Computed values

GGA-PBEsol predicts that Mg and Ta co-doped wurtzite AlN (16.7% and 8.33% of cation sites, respectively) ((0001)-oriented film at 0% biaxial strain, single Al$_{36}$Mg$_8$Ta$_4$N$_{48}$ special quasirandom structure, monodomain) (remark: not checked against measurements) has an elastic constant C$_{11}$ of 316 GPa, an elastic constant C$_{12}$ of 130 GPa, an elastic constant C$_{13}$ of 111 GPa, an elastic constant C$_{33}$ of 260 GPa and an elastic constant C$_{44}$ of 95 GPa.
HSE predicts that ZrO$_2$ in the polar orthorhombic Pca2_1 structure with Al replacing 6.25% and Ge replacing 3.12% of the cations, charge-balanced by vacancies on 1.56% of the O sites (fully relaxed, one Zr$_{29}$Al$_2$GeO$_{63}$ special quasirandom structure (SQS), single-domain, x_1 along the long axis and x_3 along P, with P referenced to fluorite) (remark: not checked against measurements; the polar phase is strongly distorted) has an elastic constant C$_{11}$ of 267 GPa, an elastic constant C$_{22}$ of 392 GPa, an elastic constant C$_{33}$ of 398 GPa, an elastic constant C$_{23}$ of 137 GPa, an elastic constant C$_{13}$ of 80 GPa and an elastic constant C$_{12}$ of 112 GPa.
HSE gives wurtzite Al0.67Sc0.33N with Mg on 2.08% of the cation sites and Hf on 2.08% of the cation sites (stress-free, one quasi-random Al30Sc16HfMgN48 cell, single domain) (remark: not checked against measurements) an elastic constant C$_{11}$ of 308 GPa, an elastic constant C$_{12}$ of 149 GPa, an elastic constant C$_{13}$ of 133 GPa, an elastic constant C$_{33}$ of 198 GPa and an elastic constant C$_{44}$ of 104 GPa.
r2SCAN+rVV10 predicts that the polar Pca2₁ phase of ZrO$_2$ with 3.12 cat.% Sr and compensating vacancies on 1.56% of O sites (fully relaxed, one Zr$_{31}$SrO$_{63}$ special quasirandom structure (SQS), single-domain, x_1 along the long axis and x_3 along P, with P referenced to fluorite) (remark: not checked against measurements) has an elastic constant C$_{11}$ of 359 GPa, an elastic constant C$_{22}$ of 362 GPa, an elastic constant C$_{33}$ of 358 GPa, an elastic constant C$_{23}$ of 119 GPa, an elastic constant C$_{13}$ of 109 GPa and an elastic constant C$_{12}$ of 140 GPa.
r²SCAN predicts that the polar Pca2₁ phase of HfO$_2$ with 12.5 cat.% Sc and compensating vacancies on 3.12% of O sites ((111) film, 0% biaxial strain, Hf$_{28}$Sc$_4$O$_{62}$ SQS cell, single domain, axis 1 = long axis, axis 3 ∥ P (fluorite reference)) (remark: not checked against measurements) has an elastic constant C$_{11}$ of 364 GPa, an elastic constant C$_{22}$ of 396 GPa, an elastic constant C$_{33}$ of 396 GPa, an elastic constant C$_{23}$ of 128 GPa, an elastic constant C$_{13}$ of 106 GPa and an elastic constant C$_{12}$ of 140 GPa.
HSE predicts that wurtzite AlN with P on 2.08% of the anion sites (stress-free, Al48PN47 cell, single domain) (remark: not checked against measurements) has an elastic constant C$_{11}$ of 396 GPa, an elastic constant C$_{12}$ of 139 GPa, an elastic constant C$_{13}$ of 107 GPa, an elastic constant C$_{33}$ of 372 GPa and an elastic constant C$_{44}$ of 119 GPa.
r2SCAN+rVV10 predicts that the polar Pca2₁ phase of HfO$_2$ with 3.12 cat.% La and F on 1.56% of anion sites (fully relaxed, one Hf$_{31}$LaO$_{63}$F special quasirandom structure (SQS), single-domain, x_1 along the long axis and x_3 along P, with P referenced to fluorite) (remark: not checked against measurements) has an elastic constant C$_{11}$ of 396 GPa, an elastic constant C$_{22}$ of 406 GPa, an elastic constant C$_{33}$ of 390 GPa, an elastic constant C$_{23}$ of 134 GPa, an elastic constant C$_{13}$ of 117 GPa and an elastic constant C$_{12}$ of 156 GPa.
GGA-PBEsol gives wurtzite Al0.83Sc0.17N with La on 16.7% of the cation sites (stress-free, one quasi-random Al32Sc8La8N48 cell, single domain) (remark: not checked against measurements) an elastic constant C$_{11}$ of 219 GPa, an elastic constant C$_{12}$ of 130 GPa, an elastic constant C$_{13}$ of 109 GPa, an elastic constant C$_{33}$ of 208 GPa and an elastic constant C$_{44}$ of 60 GPa.